With r²SCAN, we obtain for hexagonal Sn3Zr5Se [P6_3/mcm, no. 193] a volume of 21.6 Å³/atom.
Calculations on MgCdTe2 [P-4m2] with HSE06 (remark: without LO-TO splitting) yield a top optical phonon of 255 cm-1.
With r²SCAN, we obtain for the (310) surface plane of cubic ordered Sr0.75Ca0.25O [Pm-3m, no. 221] a surface energy of 0.87 J/m2.
Calculations on the (310) surface plane of A15 Nb3Si with r²SCAN yield a surface energy of 2.28 J/m2.
Calculations on tetragonal AuHf2 [I4/mmm, no. 139] with G0W0@r2SCAN yield a lifetime of electrons at 2 eV by G0W0 of 7.2 fs, an inelastic mean free path of electrons at 2 eV by G0W0 of 2.6 nm, an inelastic mean free path of electrons at 5 eV by G0W0 of 0.6 nm, a lifetime of holes at 2 eV by G0W0 of 3.9 fs and an inelastic mean free path of holes at 2 eV by G0W0 of 1.5 nm.
With r2SCAN+U, we obtain for triclinic V5Mg8O16 [P-1, no. 2] a net moment of 0.00 μB/atom.
With isotropic Eliashberg theory in r2SCAN, we obtain for PdAs2 [Pa-3] a superconducting temperature by isotropic Eliashberg theory in r2SCAN of 0.0 K.
With r2SCAN+U, we obtain for monoclinic FeSeO3F [P2_1/c, no. 14] a density of 4.32 g/cm³ and an energy above competing phases of -19 meV/atom.